Computed values

LaOS (Cmce) / r²SCAN / C$_{44}$: 64.6 GPa / C$_{55}$: 30.0 GPa / C$_{66}$: 29.5 GPa
Ba$_2$OS (No. 36) / r2SCAN+rVV10 / electron effective mass along a: 0.43 m0 / electron effective mass along c: 0.66 m0 / electron effective mass m$_e$* along the b direction: 0.72 m0